r2SCAN+rVV10 run on C16H18Cl2O2Sn (P-1) finished: formation enthalpy = -0.20 eV per atom
r2SCAN+rVV10 run on Hg3Tl6SeS2 (C2/m) finished: worst-axis ρ0λ = 53.8 ×10⁻¹⁶ Ω m²
r2SCAN meta-GGA run on LiTaOsGe (F-43m) finished: electron effective mass m* = 0.39 m_0
r2SCAN meta-GGA run on NaScF4 (P3_1) finished: energy above the ground-state hull = 6 meV atom⁻¹, cohesive energy of the solid = 5.30 eV per atom, crystal density = 3.21 g/cm3
r2SCAN meta-GGA run on Sr2Pt2Ag (C2/c) finished: color coordinate L* = 72, a* value = -1, b* = 2, CIELAB chroma = 2
r2SCAN meta-GGA run on BaAu12Ga6 (R-3m) finished: magnitude of the Ga quadrupole coupling constant = 20.8 MHz, max. NQR freq. (Ga) = 10.6 MHz
r2SCAN+rVV10 shifted to the HSE06 gap run on KPdPaSe3 (Cmcm) finished: refractive index along the a axis at 589 nm = 3.52, RI at 589 nm (along b) = 2.86, RI at 589 nm (along c) = 5.26
r2SCAN+rVV10 run on Ba2ZrTe2S2 (I4/mmm) finished: rigidity modulus = 27.1 GPa, tensile modulus = 68.9 GPa, Poisson's ratio = 0.27, crystal density = 5.18 g/cm3, hydrostatic bulk modulus = 49.8 GPa, A^U = 1.2
r2SCAN meta-GGA run on NaCuPaSe4 (P2_1/m) finished: DOS at the Fermi level = 0.12 per eV per atom
r2SCAN meta-GGA run on Cu3MnSe2S2 (Cmm2) finished: single-crystal elastic constant C11 = 72.5 GPa, single-crystal elastic constant C12 = 30.3 GPa, single-crystal elastic constant C13 = 21.7 GPa, single-crystal elastic constant C22 = 65.7 GPa, single-crystal elastic constant C23 = 22.4 GPa, single-crystal elastic constant C33 = 76.1 GPa
r2SCAN meta-GGA run on CaPbIn2O6 (R3) finished: m*_DOS (electrons) = 0.25 m_0, effective density of states in the conduction band at 300 K = 3.1e+18 per cm³, gap to the next-higher conduction band = 3.70 eV, hole mass = 7.4 m_0, hole DOS mass mdh = 18 m_0, effective density of states in the valence band at 300 K = 1.9e+21 per cm³
r2SCAN meta-GGA run on Ac2PuN4 (I4/mmm) finished: average interband dielectric loss factor ε″ over the 800–2500 nm band = 3.3
r2SCAN meta-GGA run on Na2GeP2 (Ibam) finished: effective hole mass along the crystallographic c axis = 0.98 m_0, hole eff. mass (a direction) = 1.2 m_0, hole eff. mass (b direction) = 9.8 m_0
r2SCAN+rVV10 run on Bi2GeSe4 (R3m) finished: B/G = 1.60, longitudinal acoustic velocity = 3.02 km/s, transverse acoustic velocity = 1.76 km/s, mean sound speed = 1.96 km/s, θD = 193 K, κ_min = 0.40 W/m·K
r2SCAN meta-GGA run on Zr2O3 (Pnma) finished: energy spacing of the two uppermost valence bands = 0.06 eV
r2SCAN meta-GGA run on Sc5Re2C7 (Cmmm) finished: C–C nearest-neighbor distance = 1.35 Å, Re–C nearest-neighbor distance = 2.00 Å, Sc–C nearest-neighbor distance = 2.25 Å
r2SCAN meta-GGA run on Pt12Ga3Ge (P4/mmm) finished: unscreened plasma energy of the conduction electrons = 3.16 eV, minimum unscreened plasma energy over polarizations = 3.03 eV, ħω of the lowest plasmon = 21.14 eV, solar absorptance of an opaque sample = 41 %, visible transmittance T_vis at a film thickness of 10 nm = 9 %, hyperbolic bandwidth = 0.00 eV
r2SCAN meta-GGA run on CdTiO3 (Pmc2_1) finished: m*_DOS (electrons) = 5.8 m_0, effective density of states in the conduction band at 300 K = 3.5e+20 per cm³, gap to the next-higher conduction band = 0.00 eV, hole mass = 3.3 m_0, hole DOS mass mdh = 3.6 m_0, effective density of states in the valence band at 300 K = 1.7e+20 per cm³
r2SCAN+rVV10 run on Sr2AuP2 (C2/m) finished: rigidity modulus = 35.9 GPa, tensile modulus = 90.5 GPa, Poisson's ratio = 0.26, crystal density = 5.94 g/cm3, hydrostatic bulk modulus = 62.2 GPa, A^U = 0.73
r2SCAN meta-GGA run on YInV2O8 (I-4m2) finished: electron effective mass m* = 2.20 m_0
r2SCAN+U run on MnFe2(PO4)3 (C2/c) finished: effective density of states in the valence band at 300 K = 1e+20 per cm³, spacing between the uppermost valence band and the next one of like spin = 0.09 eV, separation of the valence-band edges of the two spin channels = 0.17 eV
r2SCAN meta-GGA run on Sc5MgNi4 (P4/mmm) finished: reflectivity at 450 nm = 37 %, reflectivity at 550 nm = 40 %, reflectivity at 633 nm = 43 %, reflectivity at 650 nm = 44 %
r2SCAN meta-GGA run on Ca3As2F (C2/c) finished: electron effective mass me* at 11° to [101] = 0.56 m_0, me* (26° from [100]) = 2.1 m_0
HSE06 hybrid DFT run on BaRhS2 (Cmcm) finished: largest unsigned sphere-projected magnetic moment among rhodium sites = 0.23 Bohr magnetons